LDA run on Ni₄Pd₃ (space group #160), alternating spin-up and spin-down (112̄0) planes finished: largest single-site spin moment (m_max) = 0.321 μ_B
PBE run on MnP-type iron arsenide (space group #62), [001]–[100] shear strain: +3.6% finished: largest single-site spin moment (m_max) = 1.152 μ_B, E_strained − E_unstrained = 5.760 meV atom⁻¹, stress in shear = 3.774 GPa [measured: unstrained FeAs (MnP type, Pnma): ordered moment = 0.5 μB (for Fe, double helix magnetic order)]
PBE run on Co₃NaC (space group #38) finished: largest single-site spin moment (m_max) = 0.710 μ_B
PBE run on Ni₅Mg₂B₂Ge (space group #127) finished: largest single-site spin moment (m_max) = 0.000 μ_B